Simulation summary

Within PBE+D3(BJ), MoSeTe (P-3m1) (+2% biaxial strain in the (0001) plane) is found to have a lattice parameter a of 3.454 angstrom, a cell length c of 13.11 angstrom, a mass per unit volume of 7.417 g/cm³, an average nearest-neighbor distance of 2.611 angstrom, a distance from tellurium to the closest atom in its first coordination shell of 2.718 angstrom and a longest Te–X distance (X = first-shell neighbor) of 2.718 angstrom. NiCuAl<sub>6</sub> (P-6m2) was studied in PET-OMat-S (machine-learned potential) (remark: without LO-TO splitting), where its ω<sub>max</sub>(Γ) equals 343 cm^-1. Within HSE06@PBE, Ba2CaTeO6 (Fm-3m) is found to have a theoretical VBM–CBM gap of 5.09 eV. Within GFN1-xTB (tight binding), PbGe<sub>7</sub> (P3m1) (uniaxial strain ε = +1.2% along [1-100]) is found to have an atomic volume of 26.3 Å3/atom. InGa<sub>2</sub>AlSb<sub>4</sub> (R3m) ((0001) in-plane biaxial strain of +1.5%) was studied in r2SCAN meta-GGA, where its atomic volume equals 31.3 Å3/atom. macedonite (PbTiO<sub>3</sub>) ((001) in-plane biaxial strain of +0.8%) was studied in GW (G₀W₀@LDA), where its theoretical VBM–CBM gap equals 3.15 eV. Within MACE-MPA-0+D3(BJ) (machine-learned potential), chalcopyrite AgInTe<sub>2</sub> is found to have a minimum optical phonon frequency ω<sub>min</sub> at the Γ point (imaginary modes negative) of 23.45 cm^-1. Within DFT-LDA, RbNaPb<sub>2</sub>Cl<sub>6</sub> (P4/mmm) is found to have a mass per unit volume of 3.684 g/cm³, an average nearest-neighbor distance of 2.970 angstrom, a lattice parameter a of 5.488 angstrom, a cell length c of 11.01 angstrom and an average distance from the Na site to its 12 nearest neighbors of 3.865 angstrom.